Crystal, Space group, System, measured, Functional, Result
orthorhombic molybdenum nickel boride, -, "(011) surface plane, spin polarisation off", -, DFT (r2SCAN), work function φ 4.57 eV
γ-trititanium pentoxide, -, -, "density = 4.35 g/cm³ (γ, monoclinic, X-ray density); Ti3O5 (monoclinic, C2/m): cohesive energy = 6.5978 eV per atom (0 K)", r2SCAN+rVV10, ρ_calc 4.38 g/cc; decomposition energy (negative if stable) 16 meV per atom; energy of cohesion 6.90 eV/atom
As2SeS2, P21/c, -, -, r2SCAN+D4, bulk modulus B 18 GPa
BeMgSi2P4, "I-4, No. 82", -, -, hybrid DFT (HSE06), calculated direct gap Eg^dir 1.96 eV; ρ_calc 2.37 g/cc; decomposition energy (negative if stable) 55 meV per atom
InCuSiTe4, "I-4, No. 82", -, -, hybrid DFT (HSE06), calculated bandgap 1.80 eV
Sn6Mn6La, "P6/mmm, No. 191", -, -, DFT (r2SCAN), bulk modulus B 58 GPa
Ca2NaGeO4F, "Pnma, No. 62", "ion: H, by: interstitial, directions: 1", -, "HSE06 (on a learned potential's structures, which DFT didn't relax again where its forces were small, with any size correction from that potential's own relaxations, and in HSE06's lattice)", hydrogen interstitial migration energy along the most favorable pathway (HSE06) 0.48 eV
Ga7Pt3, "Im-3m, No. 229", -, -, DFT (r2SCAN), ΔEf -0.56 eV/atom